Compound & Case & Theory & Remark & d_int between the lower Rh and the upper RuAl [Å] & Interfacial Rh-Al bond length (shortest), lower Rh and upper RuAl [Å] & Interfacial Rh-Ru bond length (shortest), lower Rh and upper RuAl [Å] \\
\hline
fcc-Rh(111)/CsCl-structured RuAl(110) heterointerface & stack given from the bottom up, 10/5 in-plane cell matching, maximum strain 2.5%, parallel close-packed rows & DFT-r2SCAN & an idealized interface & 2.19 & 2.54 & 2.54 \\